Computed values

Q: What does PBE give for ordered Ta₀.₅Nb₀.₅PO₅ (space group P4mm, #99)?
A: The density is 4.725 g cm⁻³, the avg. NN distance r_NN is 1.611 Å, the lattice constant a is 6.501 Å, the length of lattice vector c is 4.123 Å, the average Nb nearest-neighbor distance is 1.765 Å and the average Ta nearest-neighbor distance is 1.804 Å.